At the r2SCAN level, Mg3GaO (Pm-3m) (remark: without LO-TO splitting) shows a highest zone-center phonon of 394 cm⁻¹.